Relaxed structures from a DFT study of interstitial V at the perfect screw dislocation in Si (Fd-3m)

They can include metastable forms and reference structures, such as a clean host or a free molecule. Learned potentials proposed many of the starting structures, and made any amorphous part.

The defect in the dipole's cell (Si576V, net moment 1 μB), relaxed in r2SCAN:
577
Lattice="20.3435 -18.8596 1.9249 19.8426 18.8596 -1.9245 0 0 15.3992" pbc="T T T"
Si 28.887 9.815 -0.925
Si 13.272 9.002 -0.76
Si 13.274 6.637 -0.664
Si 26.629 6.763 -0.675
Si 26.645 9.101 -0.695
Si 15.492 9.804 -0.6
Si 15.483 12.171 -0.601
Si 24.415 13.006 -0.57
Si 17.764 5.872 -0.47
Si 24.423 5.938 -0.492
Si 19.973 9.037 -0.501
Si 22.195 9.843 -0.528
Si 22.191 12.201 -0.49
Si 17.713 12.943 -0.483
Si 19.981 6.68 -0.443
Si 17.693 15.298 -0.368
Si 22.221 2.767 -0.263
Si 17.792 3.519 -0.315
Si 24.428 3.584 -0.342
Si 19.909 16.105 -0.319
Si 19.84 18.457 -0.08
Si 15.74 0.361 -0.025
Si 22.236 0.415 0
Si 39.04 0.389 -0.034
Si 13.575 -0.454 0.051
Si 26.665 -0.365 0.085
Si 5.603 0.439 0.078
Si 24.642 -3.507 0.392
Si 13.506 -2.814 0.364
Si 28.767 0.586 0.419
Si 5.489 2.783 0.356
Si 34.536 3.497 0.419
Si 26.864 -2.697 0.529
Si 11.321 -3.703 0.65
Si 32.322 2.685 0.607
Si 7.72 3.509 0.602
Si 11.307 -6.023 0.731
Si 7.712 5.883 0.692
Si 29.15 -6.658 0.802
Si 29.992 6.721 0.937
Si 9.926 9.018 0.939
Si 9.926 6.655 1.031
Si 30.012 9.066 0.973
Si 9.055 -6.686 1.058
Si 31.371 -5.886 1.096
Si 31.378 -3.516 1.128
Si 12.164 9.76 1.138
Si 27.745 6.031 1.23
Si 12.203 2.68 1.343
Si 27.724 3.714 1.336
Si 14.405 5.852 1.313
Si 16.62 9.008 1.344
Si 25.539 9.864 1.274
Si 25.542 12.224 1.317
Si 14.385 12.915 1.333
Si 33.603 -2.766 1.44
Si 6.768 -2.669 1.381
Si 16.628 6.651 1.418
Si 23.315 6.714 1.442
Si 23.313 9.07 1.39
Si 18.843 9.807 1.415
Si 18.835 12.163 1.44
Si 4.549 -3.49 1.495
Si 14.423 3.492 1.479
Si 21.098 5.905 1.499
Si 21.056 12.966 1.451
Si 10.291 -0.551 1.605
Si 25.551 2.8 1.588
Si 21.12 3.55 1.647
Si 21.031 15.321 1.58
Si 18.911 2.735 1.652
Si 33.612 -0.423 1.786
Si 2.192 0.413 1.889
Si 12.409 0.356 1.884
Si 18.974 0.386 1.936
Si 25.503 0.441 1.917
Si 35.8 0.37 1.901
Si 16.772 -0.432 1.971
Si 23.336 -0.38 1.955
Si 6.683 -0.343 2.025
Si 19.158 -16.123 2.18
Si 21.37 -15.308 2.2
Si 21.279 -3.541 2.212
Si 16.831 -2.786 2.192
Si 21.349 -12.953 2.334
Si 19.09 -6.7 2.341
Si 21.308 -5.895 2.346
Si 14.62 -3.59 2.297
Si 23.49 -2.726 2.257
Si 35.675 2.708 2.28
Si 4.362 3.57 2.281
Si 16.891 -12.212 2.387
Si 23.567 -12.15 2.405
Si 16.88 -9.857 2.435
Si 23.566 -9.793 2.435
Si 19.101 -9.055 2.385
Si 14.632 -5.944 2.43
Si 14.67 -13.008 2.496
Si 25.791 -6.63 2.498
Si 28.042 -3.492 2.549
Si 10.158 -2.775 2.518
Si 12.413 -9.085 2.649
Si 25.786 -8.985 2.564
Si 12.418 -6.739 2.645
Si 31.158 3.5 2.648
Si 28.027 -5.86 2.668
Si 8.812 2.865 2.65
Si 31.153 5.862 2.757
Si 8.714 0.56 2.93
Si 28.779 0.594 2.875
Si 32.517 -6.752 3.02
Si 11.057 5.848 3.026
Si 28.888 9.841 2.951
Si 7.936 -5.869 3.053
Si 30.278 -2.785 3.069
Si 13.282 8.981 3.113
Si 7.95 -3.499 3.16
Si 28.908 2.894 3.161
Si 11.059 3.483 3.176
Si 13.284 6.626 3.202
Si 26.655 6.726 3.216
Si 26.657 9.083 3.18
Si 19.964 9.036 3.348
Si 15.508 9.764 3.257
Si 22.186 9.84 3.324
Si 15.512 12.113 3.261
Si 24.406 13.002 3.276
Si 34.726 -3.588 3.356
Si 17.749 5.875 3.379
Si 24.435 5.933 3.366
Si 19.97 6.68 3.407
Si 22.183 12.197 3.359
Si 17.725 12.931 3.376
Si 36.94 -2.789 3.509
Si 3.398 -2.722 3.473
Si 15.558 2.704 3.471
Si 17.774 3.518 3.532
Si 24.454 3.578 3.512
Si 17.711 15.286 3.497
Si 19.919 16.101 3.542
Si 22.245 2.765 3.594
Si 3.242 -0.381 3.806
Si 36.935 -0.439 3.77
Si 26.769 -0.33 3.792
Si 15.602 0.361 3.841
Si 32.56 0.371 3.792
Si 39.124 0.382 3.828
Si 19.864 18.45 3.819
Si 13.379 -0.458 3.938
Si 20.111 -0.402 3.882
Si 5.408 0.431 3.892
Si 22.306 0.416 3.874
Si 30.455 -0.582 3.979
Si 22.495 -16.098 4.098
Si 18.044 -15.339 4.147
Si 17.951 -3.571 4.13
Si 20.161 -2.756 4.108
Si 24.642 -3.491 4.234
Si 13.492 -2.804 4.216
Si 5.47 2.789 4.208
Si 18.016 -12.985 4.289
Si 24.687 -12.936 4.331
Si 20.234 -12.179 4.272
Si 20.224 -9.823 4.311
Si 22.445 -9.019 4.346
Si 15.756 -6.727 4.342
Si 22.438 -6.661 4.294
Si 17.974 -5.925 4.261
Si 26.864 -2.672 4.341
Si 34.535 3.483 4.275
Si 15.76 -9.083 4.378
Si 24.661 -5.854 4.381
Si 13.542 -12.236 4.468
Si 26.91 -12.155 4.496
Si 13.541 -9.885 4.525
Si 26.909 -9.801 4.503
Si 11.261 -3.527 4.467
Si 32.323 2.665 4.454
Si 7.655 3.68 4.49
Si 11.267 -5.901 4.572
Si 7.666 5.999 4.559
Si 29.138 -9.049 4.736
Si 29.145 -6.692 4.65
Si 30.026 6.639 4.756
Si 9.924 9.019 4.793
Si 30.023 9.006 4.807
Si 9.049 -6.659 4.93
Si 31.407 -6.044 4.927
Si 31.432 -3.729 4.934
Si 9.918 6.663 4.878
Si 12.163 9.747 5.01
Si 27.805 5.885 5.09
Si 25.527 9.873 5.119
Si 6.776 -2.701 5.204
Si 12.211 2.649 5.224
Si 27.829 3.511 5.206
Si 14.404 5.837 5.179
Si 16.623 9 5.213
Si 23.308 9.066 5.239
Si 25.528 12.227 5.169
Si 14.398 12.863 5.176
Si 4.551 -3.502 5.337
Si 33.612 -2.832 5.289
Si 14.429 3.474 5.344
Si 21.093 5.905 5.345
Si 16.627 6.642 5.281
Si 23.312 6.708 5.289
Si 18.846 9.804 5.272
Si 18.844 12.16 5.3
Si 21.064 12.969 5.307
Si 25.595 2.781 5.436
Si 21.046 15.325 5.436
Si 8.691 0.53 5.451
Si 18.904 2.736 5.493
Si 21.115 3.549 5.487
Si 33.707 -0.477 5.626
Si 6.572 -0.375 5.729
Si 35.862 0.35 5.741
Si 16.785 -0.434 5.768
Si 23.489 -0.372 5.806
Si 2.217 0.41 5.801
Si 18.979 0.384 5.752
Si 25.725 0.442 5.757
Si 12.298 0.324 5.882
Si 19.176 -16.129 6.03
Si 21.383 -15.317 6.049
Si 16.827 -2.786 6.033
Si 14.616 -3.597 6.143
Si 21.288 -3.533 6.061
Si 23.503 -2.72 6.105
Si 35.692 2.684 6.12
Si 4.355 3.568 6.141
Si 21.356 -12.962 6.184
Si 16.888 -12.215 6.24
Si 19.101 -9.054 6.238
Si 19.093 -6.697 6.195
Si 21.313 -5.89 6.197
Si 14.668 -13.02 6.35
Si 23.574 -12.16 6.255
Si 16.88 -9.859 6.288
Si 23.564 -9.805 6.284
Si 25.782 -6.664 6.339
Si 14.632 -5.952 6.271
Si 25.79 -9.025 6.407
Si 12.409 -6.736 6.448
Si 28.006 -3.519 6.36
Si 30.45 -0.648 6.413
Si 8.821 2.755 6.358
Si 12.409 -9.094 6.471
Si 28.006 -5.883 6.506
Si 10.165 -2.885 6.513
Si 31.151 3.44 6.534
Si 31.153 5.818 6.618
Si 30.277 -2.938 6.765
Si 10.265 -0.578 6.786
Si 28.894 9.795 6.786
Si 32.516 -6.772 6.905
Si 7.917 -5.864 6.919
Si 11.039 5.85 6.872
Si 7.917 -3.498 7.044
Si 11.028 3.481 7
Si 26.657 6.716 7.012
Si 13.277 8.978 6.979
Si 26.655 9.066 6.999
Si 28.957 2.695 7.129
Si 13.274 6.62 7.059
Si 15.502 9.773 7.122
Si 15.504 12.128 7.136
Si 24.411 13.01 7.134
Si 34.751 -3.66 7.182
Si 17.759 5.877 7.235
Si 24.439 5.918 7.204
Si 19.97 9.037 7.203
Si 22.192 9.843 7.175
Si 22.188 12.202 7.214
Si 17.723 12.929 7.231
Si 3.419 -2.72 7.322
Si 15.578 2.705 7.332
Si 24.451 3.561 7.344
Si 19.978 6.681 7.258
Si 36.939 -2.803 7.364
Si 22.239 2.759 7.427
Si 17.788 3.522 7.386
Si 17.709 15.283 7.354
Si 19.919 16.101 7.392
Si 32.428 0.213 7.539
Si 36.904 -0.454 7.648
Si 19.858 18.453 7.646
Si 3.383 -0.378 7.679
Si 20.1 -0.406 7.709
Si 15.734 0.363 7.677
Si 22.315 0.408 7.681
Si 39.083 0.375 7.69
Si 13.57 -0.455 7.752
Si 26.782 -0.376 7.793
Si 5.605 0.44 7.781
Si 28.992 0.397 7.841
Si 22.486 -16.097 7.967
Si 18.052 -15.348 7.994
Si 17.946 -3.568 7.978
Si 20.16 -2.758 7.955
Si 18.016 -12.995 8.136
Si 20.233 -12.186 8.118
Si 22.434 -6.67 8.143
Si 17.966 -5.926 8.111
Si 24.632 -3.515 8.074
Si 13.504 -2.815 8.066
Si 5.488 2.784 8.058
Si 34.539 3.435 8.116
Si 24.686 -12.937 8.193
Si 20.222 -9.831 8.16
Si 15.753 -9.09 8.229
Si 22.442 -9.026 8.195
Si 15.747 -6.732 8.193
Si 24.655 -5.871 8.223
Si 26.849 -2.717 8.194
Si 13.532 -12.244 8.319
Si 32.354 2.531 8.286
Si 7.719 3.51 8.305
Si 26.9 -12.138 8.396
Si 13.526 -9.878 8.372
Si 26.9 -9.791 8.382
Si 11.306 -6.026 8.433
Si 11.319 -3.706 8.352
Si 7.71 5.885 8.396
Si 29.126 -6.69 8.499
Si 29.132 -9.047 8.59
Si 30.026 6.616 8.614
Si 9.921 9.024 8.646
Si 9.923 6.659 8.736
Si 30.026 8.992 8.664
Si 9.057 -6.699 8.766
Si 31.366 -5.989 8.773
Si 31.371 -3.655 8.76
Si 27.771 5.953 8.914
Si 12.152 9.781 8.861
Si 12.203 2.679 9.046
Si 27.75 3.62 8.982
Si 14.406 5.849 9.03
Si 25.542 9.851 8.96
Si 25.544 12.215 9.01
Si 14.379 12.911 9.049
Si 33.608 -2.954 9.085
Si 6.766 -2.665 9.084
Si 16.629 6.648 9.132
Si 23.321 6.704 9.131
Si 16.623 9.005 9.069
Si 23.316 9.062 9.085
Si 18.845 9.805 9.123
Si 4.548 -3.487 9.2
Si 14.423 3.49 9.188
Si 21.102 5.9 9.192
Si 18.839 12.159 9.154
Si 21.057 12.966 9.158
Si 10.288 -0.551 9.307
Si 18.914 2.732 9.345
Si 25.563 2.774 9.278
Si 21.125 3.543 9.334
Si 21.034 15.32 9.291
Si 33.551 -0.682 9.452
Si 35.716 0.29 9.578
Si 2.204 0.416 9.603
Si 12.406 0.355 9.585
Si 18.988 0.381 9.617
Si 25.6 0.424 9.631
Si 16.781 -0.436 9.66
Si 23.406 -0.386 9.655
Si 6.684 -0.339 9.728
Si 19.147 -16.137 9.897
Si 21.36 -15.314 9.91
Si 21.286 -3.544 9.911
Si 16.831 -2.79 9.89
Si 30.195 -0.279 9.93
Si 21.344 -12.959 10.039
Si 19.088 -6.708 10.041
Si 21.307 -5.9 10.046
Si 14.619 -3.597 9.996
Si 23.502 -2.735 9.954
Si 35.616 2.636 10.003
Si 4.365 3.578 9.984
Si 16.88 -12.239 10.088
Si 23.563 -12.154 10.107
Si 16.872 -9.877 10.136
Si 23.562 -9.796 10.136
Si 19.094 -9.067 10.086
Si 14.629 -5.954 10.129
Si 14.658 -13.055 10.189
Si 25.781 -6.632 10.194
Si 28.004 -3.484 10.196
Si 10.156 -2.775 10.218
Si 12.41 -9.106 10.344
Si 25.781 -8.986 10.263
Si 12.414 -6.754 10.344
Si 28.01 -5.851 10.36
Si 8.815 2.869 10.351
Si 31.1 3.37 10.402
Si 30.201 -2.631 10.473
Si 31.17 5.774 10.472
Si 8.716 0.563 10.633
Si 28.891 9.82 10.626
Si 32.496 -6.722 10.748
Si 7.935 -5.87 10.75
Si 11.058 5.854 10.728
V 32.287 0.866 10.849
Si 13.273 9.006 10.826
Si 7.949 -3.5 10.86
Si 28.819 2.895 10.907
Si 11.062 3.487 10.877
Si 13.281 6.643 10.911
Si 26.659 6.708 10.886
Si 26.659 9.067 10.859
Si 19.97 9.031 11.049
Si 15.5 9.788 10.974
Si 22.191 9.836 11.02
Si 15.493 12.145 10.988
Si 24.409 12.999 10.97
Si 34.709 -3.594 11.075
Si 17.755 5.869 11.081
Si 24.436 5.925 11.056
Si 19.975 6.675 11.103
Si 22.188 12.194 11.058
Si 17.716 12.94 11.081
Si 36.925 -2.792 11.211
Si 3.399 -2.719 11.179
Si 15.563 2.697 11.171
Si 17.779 3.511 11.229
Si 24.45 3.569 11.197
Si 17.696 15.295 11.201
Si 19.908 16.105 11.245
Si 22.241 2.76 11.283
Si 28.689 0.648 11.423
Si 3.25 -0.378 11.516
Si 36.881 -0.439 11.471
Si 15.606 0.354 11.532
Si 22.303 0.408 11.55
Si 39.087 0.377 11.527
Si 19.845 18.455 11.514
Si 13.382 -0.462 11.633
Si 20.109 -0.41 11.564
Si 5.414 0.438 11.597
Si 26.632 -0.371 11.659
Si 22.498 -16.095 11.803
Si 17.951 -3.578 11.829
Si 20.163 -2.763 11.806
Si 17.999 -15.377 11.866
Si 24.64 -3.507 11.94
Si 13.491 -2.807 11.913
Si 5.478 2.797 11.908
Si 17.993 -13.015 11.994
Si 24.693 -12.927 12.033
Si 20.216 -12.197 11.974
Si 20.213 -9.838 12.013
Si 22.436 -9.029 12.048
Si 15.751 -6.74 12.04
Si 22.431 -6.671 11.996
Si 17.969 -5.934 11.96
Si 34.447 3.444 12.012
Si 15.75 -9.1 12.076
Si 24.653 -5.864 12.085
Si 26.866 -2.704 12.055
Si 13.538 -12.27 12.161
Si 26.915 -12.137 12.197
Si 13.53 -9.909 12.222
Si 26.917 -9.777 12.204
Si 11.26 -3.531 12.164
Si 7.662 3.692 12.188
Si 29.145 -6.636 12.341
Si 11.266 -5.907 12.266
Si 7.674 6.013 12.258
Si 29.146 -9.006 12.434
Si 32.151 2.739 12.426
Si 30.006 6.642 12.445
Si 31.354 -3.43 12.523
Si 30.017 9.009 12.49
Si 9.929 9.051 12.485
Si 9.051 -6.674 12.616
Si 31.36 -5.822 12.576
Si 30.687 0.48 12.562
Si 9.925 6.688 12.574
Si 12.145 9.848 12.689
Si 27.768 5.939 12.806
Si 25.53 9.87 12.804
Si 6.777 -2.697 12.901
Si 33.556 -2.621 12.902
Si 12.215 2.648 12.922
Si 27.751 3.591 12.927
Si 14.408 5.834 12.873
Si 16.624 9.003 12.912
Si 23.312 9.065 12.933
Si 25.532 12.223 12.859
Si 14.354 12.996 12.862
Si 4.555 -3.503 13.035
Si 33.453 -0.206 13.002
Si 14.434 3.471 13.04
Si 21.095 5.902 13.04
Si 16.63 6.643 12.98
Si 23.312 6.708 12.98
Si 18.848 9.805 12.969
Si 18.843 12.162 12.996
Si 21.065 12.969 13.003
Si 25.544 2.791 13.149
Si 21.043 15.326 13.132
Si 8.696 0.534 13.152
Si 18.905 2.732 13.19
Si 21.115 3.547 13.182
Si 6.578 -0.372 13.43
Si 18.973 0.38 13.438
Si 35.718 0.373 13.392
Si 16.782 -0.439 13.459
Si 23.376 -0.381 13.535
Si 2.205 0.413 13.499
Si 25.558 0.449 13.524
Si 12.304 0.323 13.579
Si 19.167 -16.135 13.736
Si 16.826 -2.79 13.729
Si 21.378 -15.317 13.75
Si 14.615 -3.599 13.839
Si 21.284 -3.542 13.765
Si 23.5 -2.728 13.814
Si 35.675 2.701 13.832
Si 4.361 3.574 13.838
Si 21.355 -12.961 13.884
Si 16.867 -12.235 13.943
Si 19.09 -9.064 13.938
Si 19.085 -6.706 13.895
Si 21.305 -5.898 13.899
Si 23.575 -12.154 13.955
Si 16.867 -9.872 13.988
Si 23.57 -9.796 13.985
Si 25.795 -6.642 14.045
Si 14.63 -5.954 13.968
Si 14.637 -13.042 14.056
Si 25.798 -9.006 14.109
Si 12.407 -6.738 14.144
Si 28.024 -3.471 14.089
Si 8.825 2.759 14.055
Si 12.404 -9.096 14.164
Si 28.023 -5.844 14.216
Si 10.166 -2.885 14.209
Si 31.038 3.612 14.346
Si 31.111 5.947 14.359
Si 30.281 -2.786 14.494
Si 10.27 -0.578 14.483
Si 32.473 -6.631 14.568
Si 7.919 -5.866 14.605
Si 11.042 5.857 14.563
Si 7.919 -3.5 14.737
Si 30.511 -0.467 14.713
Si 11.032 3.486 14.695
Si 34.665 -3.487 14.855
Si 28.852 2.796 14.864
Si 36.904 -2.766 15.05
Si 3.418 -2.722 15.018
Si 15.582 2.702 15.028
Si 36.836 -0.418 15.299
Si 32.591 0.411 15.268
Si 3.379 -0.378 15.372
Si 20.047 -0.407 15.417
Si 22.493 -16.094 15.661
Si 18.039 -15.336 15.688
Si 17.941 -3.569 15.677
Si 20.152 -2.758 15.655
Si 18.015 -12.986 15.835
Si 20.233 -12.181 15.816
Si 22.437 -6.666 15.844
Si 17.963 -5.924 15.81
Si 24.693 -12.93 15.891
Si 20.223 -9.826 15.858
Si 15.752 -9.081 15.928
Si 22.444 -9.022 15.894
Si 15.745 -6.726 15.892
Si 24.659 -5.864 15.93
Si 13.522 -12.22 16.026
Si 26.907 -12.126 16.094
Si 13.525 -9.858 16.071
Si 26.912 -9.775 16.081
Si 29.146 -9.024 16.289
